Calculated properties

1. MoFe₂ (P6₃/mmc), +0.75% isotropic strain within the (11-20) plane: DFT (PBEsol) (remark: doubtful) magnetic moment per atom 0.41 μB/atom